{"formula": "ordered Cd₀.₅Zn₀.₅Se₀.₇₅Te₀.₂₅", "sg": "No. 8", "case": "As_{Se} defect (site 1 of 6), substituted fraction x = 1/12", "xc": "r2SCAN+rVV10", "substitution energy [eV]": 2.03}
{"formula": "HfCrSi", "sg": "Pnma", "case": "Y substituting for Hf, 1 in 8", "xc": "PBEsol", "substitution energy [eV]": 0.97}